Relaxed structures from a DFT study of atomic H adsorbed on Rh(211) precovered with 5.6 Cl per nm²

They can include metastable forms and reference structures, such as a clean host or a free molecule. Learned potentials proposed many of the starting structures, and made any amorphous part.

A slab (Cl6HRh72), relaxed in rev-vdW-DF2 with the first 36 atoms held:
79
Lattice="10.4379 0 0 -2.0876 10.227 0 0 0 22.5" pbc="T T F"
Rh 9.394 0.852 6
Rh 7.307 2.557 6
Rh 5.219 4.261 6
Rh 3.131 5.966 6
Rh 1.044 7.67 6
Rh -1.044 9.375 6
Rh 3.479 0 6.778
Rh 1.392 1.704 6.778
Rh -0.696 3.409 6.778
Rh 7.654 5.114 6.778
Rh 5.567 6.818 6.778
Rh 3.479 8.523 6.778
Rh 5.915 0.852 7.556
Rh 3.827 2.557 7.556
Rh 1.74 4.261 7.556
Rh -0.348 5.966 7.556
Rh 8.002 7.67 7.556
Rh 5.915 9.375 7.556
Rh 0 0 8.334
Rh 8.35 1.704 8.334
Rh 6.263 3.409 8.334
Rh 4.175 5.114 8.334
Rh 2.088 6.818 8.334
Rh 0 8.523 8.334
Rh 2.436 0.852 9.112
Rh 0.348 2.557 9.112
Rh 8.698 4.261 9.112
Rh 6.611 5.966 9.112
Rh 4.523 7.67 9.112
Rh 2.436 9.375 9.112
Rh 6.959 0 9.89
Rh 4.871 1.704 9.89
Rh 2.783 3.409 9.89
Rh 0.696 5.114 9.89
Rh -1.392 6.818 9.89
Rh 6.959 8.523 9.89
Rh 9.39 0.84 10.639
Rh 7.293 2.547 10.641
Rh 5.212 4.248 10.637
Rh 3.12 5.957 10.643
Rh 1.04 7.656 10.64
Rh -1.056 9.367 10.642
Rh 9.727 3.385 11.401
Rh 5.552 6.792 11.403
Rh 1.376 10.205 11.405
Rh 1.383 1.689 11.454
Rh 7.642 5.098 11.46
Rh 3.473 8.508 11.455
Rh 5.905 0.853 12.226
Rh 3.833 2.558 12.201
Rh 1.736 4.264 12.212
Rh -0.347 5.964 12.185
Rh 7.998 7.671 12.212
Rh 5.916 9.373 12.188
Rh 8.349 1.692 12.971
Rh 6.27 3.408 13.015
Rh 4.168 5.103 12.978
Rh 2.085 6.803 13.014
Rh -0.007 8.515 12.976
Rh 8.338 10.213 13.013
Rh 2.385 0.823 13.719
Rh 0.359 2.522 13.714
Rh 8.677 4.25 13.726
Rh 6.631 5.948 13.722
Rh 4.482 7.64 13.729
Rh 2.445 9.326 13.706
Rh 6.974 0.033 14.47
Rh 2.769 3.459 14.46
Rh 0.775 5.167 14.49
Rh -1.379 6.875 14.465
Rh 7.035 8.569 14.489
Rh 4.96 1.727 14.611
H 6.395 2.682 14.593
Cl 9.734 3.314 15.705
Cl 5.531 6.701 15.704
Cl 1.435 10.194 15.694
Cl 0.149 6.694 16.21
Cl 6.417 10.074 16.217
Cl 4.154 3.236 16.295

A slab (Cl6HRh72), relaxed in rev-vdW-DF2 with the first 36 atoms held:
79
Lattice="10.4379 0 0 -2.0876 10.227 0 0 0 22.5" pbc="T T F"
Rh 9.394 0.852 6
Rh 7.307 2.557 6
Rh 5.219 4.261 6
Rh 3.131 5.966 6
Rh 1.044 7.67 6
Rh -1.044 9.375 6
Rh 3.479 0 6.778
Rh 1.392 1.704 6.778
Rh -0.696 3.409 6.778
Rh 7.654 5.114 6.778
Rh 5.567 6.818 6.778
Rh 3.479 8.523 6.778
Rh 5.915 0.852 7.556
Rh 3.827 2.557 7.556
Rh 1.74 4.261 7.556
Rh -0.348 5.966 7.556
Rh 8.002 7.67 7.556
Rh 5.915 9.375 7.556
Rh 0 0 8.334
Rh 8.35 1.704 8.334
Rh 6.263 3.409 8.334
Rh 4.175 5.114 8.334
Rh 2.088 6.818 8.334
Rh 0 8.523 8.334
Rh 2.436 0.852 9.112
Rh 0.348 2.557 9.112
Rh 8.698 4.261 9.112
Rh 6.611 5.966 9.112
Rh 4.523 7.67 9.112
Rh 2.436 9.375 9.112
Rh 6.959 0 9.89
Rh 4.871 1.704 9.89
Rh 2.783 3.409 9.89
Rh 0.696 5.114 9.89
Rh -1.392 6.818 9.89
Rh 6.959 8.523 9.89
Rh 9.38 0.845 10.647
Rh 7.3 2.546 10.635
Rh 5.207 4.255 10.642
Rh 3.13 5.956 10.636
Rh 1.031 7.664 10.642
Rh -1.046 9.362 10.637
Rh 1.377 1.679 11.411
Rh 7.64 5.09 11.404
Rh 3.463 8.498 11.403
Rh 9.737 3.389 11.47
Rh 5.56 6.805 11.454
Rh 1.38 10.213 11.458
Rh 5.916 0.852 12.187
Rh 3.823 2.561 12.21
Rh 1.744 4.264 12.185
Rh -0.353 5.97 12.21
Rh 8.001 7.672 12.187
Rh 5.903 9.371 12.216
Rh 8.307 1.702 13.027
Rh 6.253 3.406 12.975
Rh 4.166 5.103 13.014
Rh 2.076 6.81 12.972
Rh -0.006 8.514 13.019
Rh 8.35 10.199 12.994
Rh 2.463 0.822 13.724
Rh 8.707 4.251 13.722
Rh 6.565 5.936 13.727
Rh 4.529 7.627 13.713
Rh 2.393 9.343 13.724
Rh 0.327 2.559 13.772
H 9.591 1.158 14.153
Rh 7.008 0.02 14.505
Rh 4.88 1.758 14.461
Rh 2.877 3.466 14.494
Rh 0.697 5.173 14.465
Rh -1.314 6.869 14.491
Rh 6.95 8.547 14.467
Cl 7.621 5.016 15.708
Cl 3.485 8.441 15.707
Cl 1.54 1.667 15.757
Cl 6.397 1.567 16.212
Cl 2.249 5.028 16.19
Cl 8.49 8.388 16.209

A slab (Cl6HRh72), relaxed in rev-vdW-DF2 with the first 36 atoms held:
79
Lattice="10.4379 0 0 -2.0876 10.227 0 0 0 22.5" pbc="T T F"
Rh 9.394 0.852 6
Rh 7.307 2.557 6
Rh 5.219 4.261 6
Rh 3.131 5.966 6
Rh 1.044 7.67 6
Rh -1.044 9.375 6
Rh 3.479 0 6.778
Rh 1.392 1.704 6.778
Rh -0.696 3.409 6.778
Rh 7.654 5.114 6.778
Rh 5.567 6.818 6.778
Rh 3.479 8.523 6.778
Rh 5.915 0.852 7.556
Rh 3.827 2.557 7.556
Rh 1.74 4.261 7.556
Rh -0.348 5.966 7.556
Rh 8.002 7.67 7.556
Rh 5.915 9.375 7.556
Rh 0 0 8.334
Rh 8.35 1.704 8.334
Rh 6.263 3.409 8.334
Rh 4.175 5.114 8.334
Rh 2.088 6.818 8.334
Rh 0 8.523 8.334
Rh 2.436 0.852 9.112
Rh 0.348 2.557 9.112
Rh 8.698 4.261 9.112
Rh 6.611 5.966 9.112
Rh 4.523 7.67 9.112
Rh 2.436 9.375 9.112
Rh 6.959 0 9.89
Rh 4.871 1.704 9.89
Rh 2.783 3.409 9.89
Rh 0.696 5.114 9.89
Rh -1.392 6.818 9.89
Rh 6.959 8.523 9.89
Rh 9.38 0.844 10.643
Rh 7.303 2.544 10.64
Rh 5.206 4.255 10.645
Rh 3.127 5.952 10.642
Rh 1.033 7.662 10.644
Rh -1.048 9.363 10.639
Rh 1.377 1.68 11.402
Rh 7.638 5.091 11.405
Rh 3.466 8.499 11.408
Rh 9.73 3.394 11.456
Rh 5.557 6.805 11.463
Rh 1.381 10.211 11.457
Rh 5.913 0.853 12.186
Rh 3.82 2.559 12.212
Rh 1.739 4.26 12.189
Rh -0.352 5.967 12.211
Rh 8.002 7.671 12.187
Rh 5.909 9.376 12.234
Rh 8.343 1.699 13.011
Rh 6.251 3.395 12.974
Rh 4.169 5.103 13.024
Rh 2.082 6.809 12.979
Rh -0.012 8.505 13.014
Rh 8.349 10.223 12.969
Rh 2.443 0.819 13.715
Rh 0.307 2.53 13.724
Rh 8.71 4.23 13.716
Rh 6.565 5.931 13.729
Rh 4.538 7.642 13.73
Rh 2.389 9.34 13.725
Rh 7.019 0.091 14.526
Rh 4.857 1.742 14.453
Rh 2.86 3.456 14.491
Rh 0.698 5.16 14.464
Rh -1.32 6.848 14.48
Rh 7.016 8.581 14.501
H 6.471 10.046 15.259
Cl 1.359 1.595 15.701
Cl 7.604 4.984 15.696
Cl 3.413 8.403 15.699
Cl 2.219 4.966 16.213
Cl 8.58 8.309 16.238
Cl 6.282 1.577 16.258

A slab (Cl6HRh72), relaxed in rev-vdW-DF2 with the first 36 atoms held:
79
Lattice="10.4379 0 0 -2.0876 10.227 0 0 0 22.5" pbc="T T F"
Rh 9.394 0.852 6
Rh 7.307 2.557 6
Rh 5.219 4.261 6
Rh 3.131 5.966 6
Rh 1.044 7.67 6
Rh -1.044 9.375 6
Rh 3.479 0 6.778
Rh 1.392 1.704 6.778
Rh -0.696 3.409 6.778
Rh 7.654 5.114 6.778
Rh 5.567 6.818 6.778
Rh 3.479 8.523 6.778
Rh 5.915 0.852 7.556
Rh 3.827 2.557 7.556
Rh 1.74 4.261 7.556
Rh -0.348 5.966 7.556
Rh 8.002 7.67 7.556
Rh 5.915 9.375 7.556
Rh 0 0 8.334
Rh 8.35 1.704 8.334
Rh 6.263 3.409 8.334
Rh 4.175 5.114 8.334
Rh 2.088 6.818 8.334
Rh 0 8.523 8.334
Rh 2.436 0.852 9.112
Rh 0.348 2.557 9.112
Rh 8.698 4.261 9.112
Rh 6.611 5.966 9.112
Rh 4.523 7.67 9.112
Rh 2.436 9.375 9.112
Rh 6.959 0 9.89
Rh 4.871 1.704 9.89
Rh 2.783 3.409 9.89
Rh 0.696 5.114 9.89
Rh -1.392 6.818 9.89
Rh 6.959 8.523 9.89
Rh 9.382 0.842 10.648
Rh 7.298 2.543 10.642
Rh 5.21 4.254 10.643
Rh 3.128 5.955 10.634
Rh 1.031 7.661 10.642
Rh -1.048 9.363 10.642
Rh 1.382 1.672 11.422
Rh 9.721 3.403 11.428
Rh 7.638 5.097 11.404
Rh 3.464 8.502 11.401
Rh 1.384 10.209 11.446
Rh 5.554 6.798 11.461
Rh 5.915 0.86 12.197
Rh 3.83 2.567 12.208
Rh 1.753 4.262 12.19
Rh -0.351 5.97 12.207
Rh 8.004 7.675 12.188
Rh 5.909 9.371 12.212
Rh 8.322 1.698 13.033
Rh 6.251 3.395 12.979
Rh 4.165 5.103 13.008
Rh 2.079 6.806 12.974
Rh -0.005 8.514 13.018
Rh -2.077 10.213 13.023
Rh 2.437 0.84 13.722
Rh 0.334 2.576 13.704
Rh 8.701 4.242 13.708
Rh 6.563 5.934 13.729
Rh 4.535 7.631 13.713
Rh 2.4 9.324 13.704
H 9.671 1.193 14.197
Rh 7.024 0.002 14.502
Rh 4.871 1.748 14.495
Rh 2.79 3.425 14.498
Rh 0.69 5.15 14.452
Rh -1.312 6.859 14.488
Rh 6.956 8.546 14.468
Cl 7.644 5.038 15.705
Cl 3.497 8.459 15.713
Cl 2.916 1.366 16.014
Cl 6.586 1.643 16.132
Cl 2.139 4.929 16.247
Cl 8.52 8.405 16.195

A slab (Cl6HRh72), relaxed in rev-vdW-DF2 with the first 36 atoms held:
79
Lattice="10.4379 0 0 -2.0876 10.227 0 0 0 22.5" pbc="T T F"
Rh 9.394 0.852 6
Rh 7.307 2.557 6
Rh 5.219 4.261 6
Rh 3.131 5.966 6
Rh 1.044 7.67 6
Rh -1.044 9.375 6
Rh 3.479 0 6.778
Rh 1.392 1.704 6.778
Rh -0.696 3.409 6.778
Rh 7.654 5.114 6.778
Rh 5.567 6.818 6.778
Rh 3.479 8.523 6.778
Rh 5.915 0.852 7.556
Rh 3.827 2.557 7.556
Rh 1.74 4.261 7.556
Rh -0.348 5.966 7.556
Rh 8.002 7.67 7.556
Rh 5.915 9.375 7.556
Rh 0 0 8.334
Rh 8.35 1.704 8.334
Rh 6.263 3.409 8.334
Rh 4.175 5.114 8.334
Rh 2.088 6.818 8.334
Rh 0 8.523 8.334
Rh 2.436 0.852 9.112
Rh 0.348 2.557 9.112
Rh 8.698 4.261 9.112
Rh 6.611 5.966 9.112
Rh 4.523 7.67 9.112
Rh 2.436 9.375 9.112
Rh 6.959 0 9.89
Rh 4.871 1.704 9.89
Rh 2.783 3.409 9.89
Rh 0.696 5.114 9.89
Rh -1.392 6.818 9.89
Rh 6.959 8.523 9.89
Rh 9.39 0.84 10.642
Rh 7.297 2.548 10.642
Rh 5.212 4.249 10.643
Rh 3.123 5.957 10.643
Rh 1.04 7.657 10.637
Rh -1.055 9.366 10.641
Rh 1.386 1.684 11.445
Rh 9.737 3.376 11.415
Rh 7.633 5.111 11.434
Rh 5.552 6.801 11.407
Rh 1.378 10.207 11.401
Rh 3.466 8.502 11.461
Rh 5.914 0.855 12.21
Rh 3.826 2.566 12.199
Rh 1.742 4.269 12.208
Rh -0.337 5.965 12.192
Rh 8 7.672 12.21
Rh 5.918 9.377 12.186
Rh 8.358 1.706 12.992
Rh 6.244 3.372 13.031
Rh 4.154 5.102 12.976
Rh 2.078 6.809 13.01
Rh -0.006 8.512 12.978
Rh 8.346 10.214 13.015
Rh 2.403 0.8 13.704
Rh 0.333 2.542 13.717
Rh 8.696 4.244 13.71
Rh 6.607 5.952 13.744
Rh 4.477 7.646 13.726
Rh 2.454 9.342 13.714
H 7.007 4.225 14.419
Rh 6.974 0.056 14.466
Rh 4.944 1.707 14.504
Rh 2.777 3.45 14.496
Rh 0.701 5.128 14.495
Rh -1.379 6.864 14.452
Rh 7.038 8.568 14.489
Cl 5.526 6.801 15.727
Cl 1.4 10.152 15.712
Cl 0.825 3.036 16.008
Cl 4.485 3.333 16.139
Cl 6.471 10.16 16.169
Cl 0.051 6.607 16.26
